Computed values

Compound & Theory & Shortest distance across the interface [angstrom] & Interfacial dipole shift [eV] \\
\hline
P63/mmc Ti2AlC(0001) on Pnma MoO3(100) & r2SCAN+rVV10 & 1.95 & -1.69 \\